Calculated properties

DFT-PBEsol predicts that a (010) slab of Ag5Cu (thickness ≈ 8 Å, indexed as {11-20} in the underlying hexagonal cell, Cd substituted for the outermost Ag) has a work function φ of 4.02 eV.
DFT-HSE06 predicts that the (110) surface of TiTaW2 in F-43m (4.5 Å film) has a work function φ of 4.59 eV.